DFT results

HSE06@PBE predicts that Cs2SiP2 [Ibam, No. 72] has a calculated direct gap Eg,dir of 2.379 eV.

revPBE+D3 gives AlN (aluminum nitride) (under uniaxial strain of -3% in the [11-20] direction) a conduction-band effective mass of 0.31 m0.

DFT (PBE) gives t-hafnium dioxide (-2% isotropic strain within the (001) plane) (remark: doubtful) a lowest optical phonon frequency at Γ (imaginary shown as negative) of 91.48 cm⁻¹.

DFT (LDA) gives ordered KTa0.5Nb0.5O3 [P4/mmm, No. 123] an average volume per atom of 12.4 Å3/atom.

DFT (PBE) gives RbMoIn2F6 [Fm-3m, No. 225] (remark: doubtful: the gap is so narrow that the bands may be crossed or inverted) a calculated E_gap of 0.08 eV.

DFT (PBEsol) gives BiRu2AsO6 [R3, No. 146] (-1% isotropic strain within the (0001) plane) a lattice parameter along the a axis of 5.570 Å, a c lattice constant of 12.81 Å, a crystal density of 8.426 g/cm^3, an average nearest-neighbour interatomic distance of 2.031 Å, a shortest center-to-vertex distance in the As coordination polyhedron of 2.002 Å and a longest As–X distance (X = first-shell neighbor) of 2.002 Å.

DFT (PBEsol) gives InGa2Al3As6 [Pm, No. 6] an average volume per atom of 23.8 Å3/atom.

DFT (r2SCAN) predicts that VCrB7C [Pm, No. 6] (+0.75% isotropic strain within the (001) plane) has a D(E) averaged from about 0.2 eV below to about 0.2 eV above EF of 0.114 states/eV per atom.

DFT (r2SCAN) gives ordered Ge0.25Sn0.75O2 [P2/m, No. 10] a directional harmonic mean hole mass ⟨1/mh*⟩⁻¹ of 1.449 m0.

DFT (PBE) predicts that Rb2Cs2PI [R-3m, No. 166] has a shear modulus (VRH average) of 3.35 GPa, a Young's modulus (Voigt–Reuss–Hill average) of 8.75 GPa, an elastic constant C11 of 13.18 GPa, an elastic constant C12 of 7.12 GPa, an elastic constant C13 of 4.84 GPa and an elastic constant C33 of 9.03 GPa.

DFT (PBE) gives paraelectric LiNbO3 [R-3c] (+1.5% biaxial strain in the (0001) plane) an ε⊥ (normal to the (0001) plane) of -1.051 %.

DFT (r2SCAN) predicts that Li2AsPS6 [Cm, No. 8] (+3% (100) biaxial strain, out-of-plane dimension fixed) has an average nearest-neighbour interatomic distance of 2.168 Å, a shortest center-to-vertex distance in the As coordination polyhedron of 2.103 Å and a longest As–X distance (X = first-shell neighbor) of 2.266 Å.

DFT (PBE) predicts that CeRu2Si2 [I4/mmm] (-1.5% biaxial strain in the (001) plane, other dimensions held) has a D(E) averaged from about 0.2 eV below to about 0.2 eV above EF of 1.031 states/eV per atom, an energy difference ΔE with respect to the unstrained lattice of 8.921 meV/atom and a mean in-plane normal stress in the tension-positive convention of -5.846 GPa.

DFT (r2SCAN) gives NaCu4S3 [P4/mmm, No. 123] a D(E) averaged from about 0.2 eV below to about 0.2 eV above EF of 0.416 states/eV per atom.

WC predicts that IrCo2 [C2/m, No. 12] has a magnetization M of 1.12 μB per atom.

DFT (LDA) gives Ba2TiVS6 [P-3m1, No. 164] (+1.5% isotropic strain within the (11-20) plane) a lattice parameter along the a axis of 6.633 Å, a c lattice constant of 5.589 Å, a crystal density of 4.467 g/cm^3, an average nearest-neighbour interatomic distance of 2.534 Å, a shortest center-to-vertex distance in the Ti coordination polyhedron of 2.392 Å and a longest Ti–X distance (X = first-shell neighbor) of 2.403 Å.